DFT results

CsLiMn₂P₂ [#129] | r2SCAN+rVV10 | maximum local moment m_max 3.83 Bohr magnetons | saturation magnetisation μ_0M_s 0.00 T | energy gain of the FM state over the most stable alternative spin configuration -493 meV per magnetic atom
K₂SnBi₂ [#72] | r2SCAN+rVV10 | formation energy per atom -0.4 eV atom⁻¹
Na₂NiFeF₇ [#74] | r2SCAN+U | crystallographic density Dx 3.54 g/cm³ | formation energy ΔEcp relative to the most competing phases 2 meV/atom
MgCN2 [R-3m] | r2SCANh | computed band gap Eg 5.1 eV
KNbSn₃ [#221] | r²SCAN (remark: the magnetic order is undecided) | maximum local moment m_max 0.18 Bohr magnetons | saturation magnetisation μ_0M_s 0.01 T | absolute DOS spin polarization at EF 36 % | energy gain of the FM state over the most stable alternative spin configuration 3.3 meV per magnetic atom
NaAgP2S6 [C2] | HSE | total magnetic moment per atom 0.0 μB/atom
Rb2Fe4O7 [P-31m] | r2SCAN+U | volume per atom 13 Å3/atom
ReP₂H₈I₆ [#225] | r2SCAN+rVV10 | formation energy per atom -0.1 eV atom⁻¹
lanthanum aluminum germanide [#109] | r²SCAN | crystallographic density Dx 5.60 g/cm³ | formation energy ΔEcp relative to the most competing phases -77 meV/atom | atomisation energy per atom 4.60 eV atom⁻¹ | N(EF) 0.12 per eV per atom
K₂VBr₄ [#65] | r2SCAN+U | volume per atom 37 Å3/atom
LiVN₂F₄ [#82] | r²SCAN | volume per atom 13 Å3/atom
CsFe2(PO4)2 [I-4] | r²SCAN | volume per atom 19 Å3/atom
cubic strontium ferrate(IV) | GGA-PBE | formation energy per atom -2.0 eV atom⁻¹
SrPt₃Al₂ [#191] | GGA-PBE | crystallographic density Dx 10.80 g/cm³ | formation energy ΔEcp relative to the most competing phases -60 meV/atom | atomisation energy per atom 5.20 eV atom⁻¹ | N(EF) 0.24 per eV per atom
ferrous molybdate [#12] | r²SCAN | crystallographic density Dx 5.63 g/cm³ | formation energy ΔEcp relative to the most competing phases 29 meV/atom | atomisation energy per atom 5.51 eV atom⁻¹ [measured: FeMoO4 (β (MnMoO4 type, monoclinic), C2/m): density 4.368 g/cm³ (X-ray density)]
WCoB2 [Pnma] | r²SCAN | total magnetic moment per atom 0.0 μB/atom